Simulation summary

* double perovskite Ba2ZnMoO6, (110) surface, 8.7 Å film: SevenNet-0 (machine-learned potential) surface formation energy 0.7 J/m²
* rhombohedral SnSb2Se2Te2 (R3m, rhombohedral): SevenNet-l3i5+D3(BJ) (machine-learned potential) bulk elastic modulus 43 GPa
* Al2O3 (R-3), neutral Al vacancy (site 2 of 3), 40-atom cell: DFT-LDA net μ_spin per cell 3 μB, largest single-site spin moment (m_max) 0.336 μB
* wurtzite zinc(II) sulfide, (10-10) surface, 13.1 Å film: WC (remark: doubtful: it includes the strain energy of another functional's geometry) surface formation energy 0.5 J/m²
* Zr (Fm-3m), (111) surface, 5.1 Å film: GGA-PBEsol density of states N(E) averaged over approximately EF ± 0.2 eV 1.913 states/eV per atom
* orthorhombic platinum monosilicide (Pnma, orthorhombic), (100) surface, 8.4 Å film: GGA-PBE WF 5.0 eV; vs observed: PtSi (Pnma): work function 5.4 eV (approximate mid-value of reported values)
* tetragonal ruthenium oxide (P4_2/mnm, tetragonal), under +1% of biaxial strain in the (001) plane: GGA-PBEsol density of states N(E) averaged over approximately EF ± 0.4 eV 0.680 states/eV per atom
* monoclinic W4Mo (C2/m, monoclinic), Mn-for-W substitution (next to 8 W), 1 in 28: GGA-PBEsol density of states N(E) averaged over approximately EF ± 0.4 eV 0.564 states/eV per atom, spin polarization P close to the Fermi level 8.69 %, net μ_spin per cell 1.761 μB, largest single-site spin moment (m_max) 1.865 μB
* orthorhombic HfTi2C3 (Immm, orthorhombic): WC density of states N(E) averaged over approximately EF ± 0.4 eV 0.162 states/eV per atom
* trigonal MgBe3O4 (P3m1, trigonal), (11-20) surface, 4.3 Å film: GGA-PBE ionization potential (IP) 5.9 eV
* tetragonal La2Co2AlAs (P4mm, tetragonal), neutral Al monovacancy, 24-atom cell, from the pure elements: MACE-MPA-0 (machine-learned potential) ΔEf 2.0 eV
* rhombohedral GeSi5N8 (R-3m, rhombohedral), neutral N monovacancy (next to 1 Ge and 3 Si), 28-atom cell, from the pure elements: GGA-PBE ΔEf 4.0 eV
* tetragonal CsMnP (P4/nmm, tetragonal), (100) surface, 3.8 Å film: GGA-PBEsol magnetic moment per atom 0.9 Bohr magnetons per atom
* monoclinic GaAlInP2As (Cm, monoclinic): r²SCAN cell volume per atom 23 Å^3/atom
* rhombohedral IrPt (R-3m, rhombohedral), (10-10) surface, 5.5 Å film: DFT-LDA WF 5.7 eV
* trigonal Hf2Zr3NbN6 (P3m1, trigonal), vanadium-for-Nb substitution, 1 in 4: GGA-PBEsol density of states N(E) averaged over approximately EF ± 0.4 eV 0.300 states/eV per atom